Calculated properties

Formula  Symmetry  System  Theory  Remark  Result
m-hafnium oxide  -  nearest-neighbor H(i)–La(Hf) pair, charge state 0, C1 symmetry  RPBE at r2SCAN's lattice  -  bond length r(H–O) in the defect centre 0.982 Å; H···O distance from the defect H atom to the nearest acceptor it points toward 1.904 Å
VO2(H3PO4)(H2O)3+ + H3PO4 = VO(H2PO4)(H3PO4)(OH)(H2O)2+ + H2O (aqueous)  -  ligand, in any protonation state: phosphate  PBE0-D3(BJ)/SMD//B3LYP-D4 with 12 explicit outer waters  not checked against measurements, and ωB97M-V/SMD's mean absolute error on binding constants is 2.5 log units; a species often fell apart among outer waters  logarithm of the equilibrium constant (log_10 K) at 25 °C -0.2
amorphous ternary oxide containing indium and zinc in a mole ratio of 5 to 1  -  Zn atom (bonded to 5 O; 3.18 Å from the defect) at an O vacancy (charge +2; the missing O was bonded to 2 In and 1 Zn; nearest metals Zn at 2.3 Å, In at 2.5 Å, In at 2.9 Å, Zn at 3.2 Å and In at 3.2 Å)  LAK on r2SCAN geometries  such values missed their lab check; a learned potential made the glass; the sign means little, as η is near 1  C_Q(⁶⁷Zn) 11.7 MHz
CH3CH2OH(ad) → CH3CHOH(ad) + H(ad) on Mo(110) with toluene precoverage 1.1 nm⁻²  -  1.75 nm² surface supercell  harmonic transition-state theory on r2SCAN+rVV10//rev-vdW-DF2  the same calculation in rev-vdW-DF2 missed its lab check on clean surfaces' barriers  lg(k_fwd/s⁻¹) at 200 °C 6.4; lg(k_fwd/s⁻¹) at 300 °C 7.4; lg(k_fwd/s⁻¹) at 400 °C 8.2; log10 of the reverse rate constant in s⁻¹ at 300 °C, per site at unit coverages 1.7
Mo diffusion along the coincidence interface of Ru(0001) with N-terminated TiN(111)  -  matched at 16:13 surface cells, rotated by 13.9°, TiN strained by 0.3% and 0.3%  DFT (r2SCAN)  this method missed its lab check; an idealized interface  diffusion barrier of the Mo_RuV_Ru pair along [2-1-10] 2.58 eV; diffusion barrier of the Mo_RuV_Ru pair along [01-10] 2.58 eV
bare (10-10) surface of wurtzite ZnO  -  reaction SiH(NMe2)3 → SiH(NMe2)2* + NMe2* (dissociative adsorption), surface cell area 1.34 nm²  rev-vdW-DF2//r2SCAN+rVV10  not checked against measurements  adsorption energy prior to reaction, negative for binding -2.03 eV; reaction energy relative to the separated reactants -1.73 eV; reaction energy for the lowest-energy site found, from separated reactants to product -2.33 eV
a-In–Ga–Zn–O with cation ratio In:Ga:Zn = 4:2:3  -  O atom (bonded to 1 In and 3 Zn; 3.74 Å from the defect) at an O vacancy with one H 3.7 Å away (charge -1; as H on metal; the missing O was bonded to 1 In, 1 Ga and 2 Zn; the metals nearest to the vacant site are Zn at 1.6 Å, In at 2.0 Å, In at 2.2 Å, Zn at 2.3 Å and Ga at 3.0 Å)  DFT (r2SCAN)  such values missed their lab check; a learned potential made the glass; it may ionize in a larger cell; metals trap two of the electrons, and in HSE06 such forms are almost never as stable as charge +1  ¹⁷O quadrupole coupling C_Q (eQV_zz/h) -3.32 MHz; quadrupolar asymmetry 0.57
Fe at the Cu Σ3 (111)[1-10] symmetric tilt GB (fcc)  -  solute coverage of one atom per 0.66 nm²  DFT (r2SCAN)  this method missed its lab check  segregation energy at the most stable site, relative to a substitutional site in bulk Cu (negative = favorable segregation) 0.00 eV
bilayer of HfSSe (S-Hf-Se from the bottom) midway between AbC AcB and AbC BaC stacking  -  sites labeled bottom to top, uppercase for anions and lowercase for cations  DFT (LDA)  not checked against measurements  relative stacking energy (AbC AcB set to zero) 8.22 meV per unit cell; interlayer distance between facing atomic planes 3.029 Å; electrostatic potential step Δφ across the slab (vacuum above minus below) -89.6 mV
InAlP2(P-4m2):Si_P 3.12%, 6.8×10²⁰ cm⁻³  -  long-range-ordered alloy, regularly spaced neutral dopants, constrained to the pristine r2SCAN cell, no SO coupling  LAK on r2SCAN geometries  not checked against measurements; one dopant per cell can't show mixed charge states  number of free carriers each dopant contributes to the host bands 0.00
h-BN  P63/mmc  C on B's site next to a vacancy of B, at the measured lattice, charge -1, spin 1/2, about Cs symmetry, nucleus: N with 3 B at 1.44 to 1.50 Å, 2.47 Å from the atom with the most spin  hybrid DFT (HSE06)  -  ¹⁴N A-tensor eigenvalue of smallest magnitude 7.49 MHz; ¹⁴N principal hyperfine coupling constant (middle by magnitude) 7.51 MHz; ¹⁴N hyperfine A-tensor eigenvalue with the largest absolute value 11.4 MHz; core polarisation term of the ¹⁴N isotropic HFCC -1.03 MHz
amorphous ternary oxide containing indium and gallium in a mole ratio of 1 to 2  -  O atom (bonded to 1 In and 2 Ga; 2.75 Å from the defect) at an O vacancy holding two H (charge +2; as one H on metal and a hydroxyl; the missing O was bonded to 2 Ga; nearest metals Ga at 1.8 Å, Ga at 2.0 Å, Ga at 2.7 Å, In at 3.3 Å and In at 3.5 Å)  DFT (r2SCAN)  such values missed their lab check; a learned potential made the glass  ¹⁷O quadrupole coupling C_Q (eQV_zz/h) 5.36 MHz; quadrupolar asymmetry 0.62
Mo3Si  Pm-3n  Ga on Si's site, rich limits set by the pure elements or spontaneous vacancies, ignoring other compounds  RPBE on r2SCAN geometries  not checked against measurements  defect formation energy of dissolved Ga, Mo-rich chemical potentials, bulk Ga reference -0.63 eV; defect formation energy of dissolved Ga, Si-rich chemical potentials, bulk Ga reference 0.60 eV
amorphous ternary oxide containing gallium and zinc in a mole ratio of 1 to 5  -  Zn atom (bonded to 4 O; 2.48 Å from the defect) at interstitial H (charge +1; as a hydroxyl; nearest metals Ga at 2.4 Å, Zn at 2.4 Å, Zn at 2.5 Å, Ga at 2.6 Å and Zn at 2.7 Å)  DFT (r2SCAN)  not checked against measurements; a learned potential made the glass; without the cell's charged background, about 0.2 eV higher per unit of positive charge; with the core hole its sign may differ  initial-state contribution to the Zn 1s binding energy shift from the average over Zn atoms in the defect-free film -0.52 eV; initial-state zinc 1s core-electron binding energy minus that of the same atom without the defect 0.01 eV
otherwise unpassivated AlSb(110) surface  -  reaction C2H5* → H* + C2H4(g) (β-hydride elimination; the group's β H atom goes to a surface Sb atom that is bonded to its site) at two bonded surface atoms (Al-C2H5 and bare Sb), surface cell area 1.61 nm²  transition-state theory on rev-vdW-DF2//r2SCAN+rVV10  not checked against measurements; the products lie above the transition state  log k (base 10, s⁻¹), 400 °C 0.5; log k (base 10, s⁻¹), 550 °C 2.8; log k (base 10, s⁻¹), 700 °C 4.4
F-43m ZnTe host with antimony incorporated at 1.56% of the tellurium lattice positions (2.8×10²⁰ cm⁻³)  -  periodic doping, neutral charge state, lattice vectors held at pristine r2SCAN+rVV10 values, SOC off  DFT (r2SCAN)  not checked against measurements; one dopant per cell can't show mixed charge states  number of free holes per dopant atom 1